Compound; Symmetry; System; Functional; Average nearest-neighbour interatomic distance [Å]; Distance from boron to the closest atom in its first coordination shell [Å]; Maximum first-shell B–neighbour separation r_max [Å]
rhombohedral LaCo3B4O12; R32, no. 155; +3% (0001) biaxial strain, out-of-plane dimension fixed; PBEsol; 1.524; 1.377; 1.428